Calculated properties

formula; case; method; remark; B···O separation of the attacked centre and the leaving atom [Å]; r(B_attacked–F_molecule) [Å]; distance d(F–H) between the molecule's F and the H being transferred [Å]; distance between the leaving-group oxygen and the transferring hydrogen [Å]
amorphous Si28B6P4O75 (BPSG, 3 B : 2 P : 14 Si); reaction B-O + HF → B-F + H-O of one molecule with one B-O bond, at one 1.36 Å bond picked as typical, with the attacked B bonded to 3 O, and the leaving O to 1 B and 1 Si at an angle of 124° to the bond, with the molecule beside it, before it reacts; r2SCAN+rVV10; the glass is a bond-switching model; 1.38; 3.08; 0.95; 1.81
BSG (Si30B8O72, B:Si = 4:15); reaction B-O + HF → B-F + H-O of one molecule with one B-O bond, at one 1.36 Å bond picked as typical, with the attacked B bonded to 3 O, and the leaving O to 1 B and 1 Si at an angle of 145° to the bond, with the molecule beside it, before it reacts; r2SCAN+rVV10; the glass is a bond-switching model; 1.36; 3.89; 0.95; 3.28